1. orthorhombic Li11AgF12 in Pmmm, No. 47: derived from HSE06, and from the study of self-trapping (r2SCAN, with the carrier's self-interaction removed) computed band gap minus the self-trapped hole level depth 1.22 eV
2. triclinic Rb4Nb4SbO6(B2O5)3(BO3) in P1, No. 1: derived from HSE06, and from the study of self-trapping (r2SCAN, with the carrier's self-interaction removed) computed band gap minus the self-trapped hole level depth 2.14 eV
3. orthorhombic RbNbB2O6 in Pna21, No. 33: derived from HSE06, and from the study of self-trapping (r2SCAN, with the carrier's self-interaction removed) computed band gap minus the self-trapped hole level depth 2.37 eV
4. cubic Na6O(SO4)2 in Fm-3m, No. 225: derived from HSE06, and from the study of self-trapping (r2SCAN+rVV10, with the carrier's self-interaction removed) computed band gap minus the self-trapped hole level depth 2.95 eV